DFT results

| Compound | Symmetry | Theory | Result |
|---|---|---|---|
| Ca2YSe3 | Immm, no. 71 | r2SCAN+rVV10 | C44 30.8 GPa; C55 69.0 GPa; C66 30.7 GPa |
| CeRu2P2 | I4/mmm, no. 139 | r2SCAN | C11 328 GPa; C12 130 GPa; C13 78.3 GPa; C33 152 GPa; C44 104 GPa; C66 156 GPa |
| Ir2VTe6 | C2/m, no. 12 | r2SCAN | C46 -0.7 GPa |
| Co2MnSe6 | C2/m, no. 12 | r2SCAN+rVV10 | C44 33.2 GPa; C55 9.0 GPa; C66 8.5 GPa; C15 -0.3 GPa; C25 1.3 GPa; C35 10.7 GPa |